At the vdW-DF2 level, atomic Cl adsorbed on bare Ir(111) (coverage 0.98 per nm²) shows a d_min(Cl_ads-Ir_surf) of 2.62 Å.